Pb₂Au₂LiNaTe₄ [P2], -3% uniaxial strain along [100], other dimensions held
functional: PET-OMat-S (machine-learned potential)
remark: without LO-TO splitting
highest phonon wavenumber at q = 0 (without LO–TO splitting): 208 1/cm

Zn₃Hg₂S₄Se [Imm2]
functional: r²SCAN
remark: without LO-TO splitting
highest phonon wavenumber at q = 0 (without LO–TO splitting): 308 1/cm

ZnBa₂Te₂F₂ [P4̄m2]
functional: HSE06
remark: without LO-TO splitting
highest phonon wavenumber at q = 0 (without LO–TO splitting): 256 1/cm

Mo₂VNb₅ [C2], -4.5% uniaxial strain along [100]
functional: r²SCAN
remark: without LO-TO splitting
highest phonon wavenumber at q = 0 (without LO–TO splitting): 258 1/cm

Ag₂PdY₃ [P4/mmm], on the lattice of Y3PdZn2
functional: r²SCAN
remark: without LO-TO splitting
highest phonon wavenumber at q = 0 (without LO–TO splitting): 172 1/cm

Sn₂ZrS₂Se₄ [C2/m], at 0.5 GPa
functional: r²SCAN+D3(BJ)
remark: without LO-TO splitting
highest phonon wavenumber at q = 0 (without LO–TO splitting): 310 1/cm

GaNbHfC [P3̄m1]
functional: PBEsol
remark: without LO-TO splitting
highest phonon wavenumber at q = 0 (without LO–TO splitting): 637 1/cm

Pb2TiNbO6 [P4/mmm], +2% biaxial strain in the (001) plane
functional: PBEsol
remark: without LO-TO splitting
highest phonon wavenumber at q = 0 (without LO–TO splitting): 666 1/cm